Computed values

HSE06 on r2SCAN geometries predicts that an O atom (neighbours Zn at 1.98 Å (which has 4 O), In at 2.08 Å (5 O), In at 2.13 Å (5 O), In at 2.54 Å (4 O); 3.09 Å from the defect) at an O vacancy (charge 0; the missing O was bonded to 3 In; nearest metals In at 1.9 Å, In at 2.0 Å, In at 2.1 Å, Zn at 2.9 Å and Ga at 3.4 Å) in amorphous InGaZnO4 (cooled at 3 K/ps) (remark: such values missed their lab check; a learned potential made the glass) has a ¹⁷O NMR quadrupolar coupling parameter C_Q of -2.96 MHz and an EFG tensor asymmetry of 0.60.